Simulation summary

SnSi5 [P2/c] by r2SCAN → calculated band-gap energy 0.42 eV